According to DFT-r2SCAN, SrMnOSe [P21/m, monoclinic] has a high-frequency edge of the phonon DOS of 629 cm^-1, a highest zone-centre LO frequency of 629 cm^-1, a DOS-weighted average phonon frequency ωav of 205 cm^-1, a TD derived from the average phonon frequency of 393 K, a width of the largest phonon bandgap of 160 cm^-1 and a vibrational energy at 0 K of 38.1 meV atom⁻¹.